Benchmark for KLi6IrO6 (R-3m)

Lattice constant a. Calculations give 8.151 Å with DFT (r2SCAN). Experiment gives 8.196 Å (stuffed α-Li6UO6 type).

Lattice constant c. Calculations give 7.107 Å with DFT (r2SCAN). Measurements give 7.1 Å (stuffed α-Li6UO6 type).